## Th5AsS4 (space group No. 71), (105) face
r2SCAN results
work function: 2.34 eV